First-principles data

| Crystal | Space group | System | Theory | Remark | Result |
|---|---|---|---|---|---|
| Mg6AlO8 | Fm-3m | neutral O vacancy (6-fold site), 60-atom cell | HISS | - | density of states within about 0.4 eV of the Fermi level 0.397 states/eV per atom |
| trigonal intermetallic Au5Ag6In3 | P3m1, No. 156 | substitutional Sn on the In site (Sn_In) (site 3 of 3), 16.7% Sn | DFT (PBEsol) | - | density of states within about 0.4 eV of the Fermi level 0.294 states/eV per atom |
| La2Pd3AuAs4 | C222 | Y substituting for La, 1 in 6 | HSE06 hybrid DFT | - | density of states within about 0.4 eV of the Fermi level 0.287 states/eV per atom |
| La4Ge3 | I-43d | neutral Ge vacancy, 28-atom cell | DFT (PBEsol) | doubtful | density of states within about 0.4 eV of the Fermi level 0.763 states/eV per atom |
| β-PdCu | - | substitutional Ga on the Cu site (Ga_Cu), 6.25% Ga | DFT (PBEsol) | - | density of states within about 0.4 eV of the Fermi level 0.742 states/eV per atom |
| tetragonal intermetallic TiIr2In | P4/mmm, No. 123 | neutral Ti monovacancy (V_Ti), 32-atom cell | r2SCAN meta-GGA | - | density of states within about 0.4 eV of the Fermi level 0.348 states/eV per atom |
| rhombohedral calcium palladium silicide Ca2Pd3Si | R-3m, No. 166 | neutral Pd monovacancy (V_Pd), 24-atom cell | MS0 | - | density of states within about 0.4 eV of the Fermi level 0.345 states/eV per atom |
| monoclinic intermetallic Ca5Al4 | C2/m, No. 12 | - | DFT-LDA | - | density of states within about 0.4 eV of the Fermi level 0.758 states/eV per atom |
| tetragonal Hf2CN | I4_1/amd, No. 141 | substitutional S on the N site (S_N), 1 in 8 | r²SCAN+D3(BJ) | - | density of states within about 0.4 eV of the Fermi level 0.217 states/eV per atom |
| hexagonal intermetallic Sr2PdGa3 | P-6m2, No. 187 | neutral Ga on the Pd site (Ga_Pd), 24-atom cell | DFT (PBEsol) | - | density of states within about 0.4 eV of the Fermi level 0.573 states/eV per atom |
| TiPtSi | P63mc | neutral Pt-on-Si antisite, 36-atom cell | mBEEF | - | density of states within about 0.4 eV of the Fermi level 0.413 states/eV per atom |
| tetragonal manganese gallium germanide MnGaGe | P4/nmm, No. 129 | substitutional Hg on the Ga site (Hg_Ga), 1 in 8 | DFT-LDA | - | density of states within about 0.4 eV of the Fermi level 0.708 states/eV per atom; spin polarisation near the Fermi level -17.37 %; net spin moment of the cell 17.3 μB; largest spin moment on one atom 2.322 μB |